Compound & Space group & Case & Functional & Remark & Result \\
\hline
cesium hexachloroantimonate(V) & R-3, no. 148 & neutral Cl vacancy, 32-atom cell & rMS-RPBEl & - & calculated max. energy gap near EF 1.913 eV; calculated energy gap between occupied and unoccupied states 0.564 eV \\
Mg3HgSe4 & Pmn21, no. 31 & substitutional Zn impurity at the Hg site, 1 in 4 & DFT-PBEsol & - & calculated max. energy gap near EF 1.678 eV; calculated energy gap between occupied and unoccupied states 1.678 eV \\
HgAl2Po4 & I-4, no. 82 & - & DFT (LDA) & - & calculated max. energy gap near EF 0.362 eV; calculated energy gap between occupied and unoccupied states 0.362 eV \\
ZrTeS4 & - & substitutional Sb impurity at the S site (next to 2 Te and 1 Zr) in a sheet, 1 in 48 & HSE12s & doubtful: the cells may differ in a second way, such as a distortion that only some of them made, so their differences needn't come from the stated change & calculated max. energy gap near EF 1.235 eV; calculated energy gap between occupied and unoccupied states 0.548 eV \\
In2PAs & I212121, no. 24 & - & DFT-HSE06 & - & calculated max. energy gap near EF 0.843 eV; calculated energy gap between occupied and unoccupied states 0.843 eV \\
SrGaSiH & P3m1 & Sn substituting for Ga, 1 in 9 & TASK & - & calculated max. energy gap near EF 0.937 eV; calculated energy gap between occupied and unoccupied states 0.000 eV \\
tetragonal strontium molybdate(VI) & - & substitutional Na impurity at the Sr site, 1 in 8 & DFT-HSE06 & doubtful: a hybrid seldom loses a moment, so this one has probably kept a false state from its start & calculated max. energy gap near EF 5.140 eV; calculated energy gap between occupied and unoccupied states 0.000 eV; total spin moment per cell 0.000 μB; maximum site-projected spin moment 0.000 μB \\
Ga4NP3 & Cm, no. 8 & substitutional Si impurity at the P site (site 6 of 6), 1 in 12 & DFT-HSE06 & - & calculated max. energy gap near EF 0.481 eV; calculated energy gap between occupied and unoccupied states 0.000 eV \\
Ge8S3Se4Te & Cm, no. 8 & substitutional Sb impurity at the Se site (site 2 of 4), 1 in 12 & DFT-PBEsol & - & calculated max. energy gap near EF 0.217 eV; calculated energy gap between occupied and unoccupied states 0.000 eV \\
Ge5Si & C2, no. 5 & neutral Si vacancy, 48-atom cell & DD-r2SCANH & - & calculated max. energy gap near EF 0.340 eV; calculated energy gap between occupied and unoccupied states 0.340 eV \\
Ba3InSe4Br & Fmmm & I substituting for Br, 1 in 4 & optB88-vdW & - & calculated max. energy gap near EF 2.166 eV; calculated energy gap between occupied and unoccupied states 2.166 eV \\
Pb7Se3Te4 & P1, no. 1 & - & DFT (LDA) & - & calculated max. energy gap near EF 0.534 eV; calculated energy gap between occupied and unoccupied states 0.534 eV \\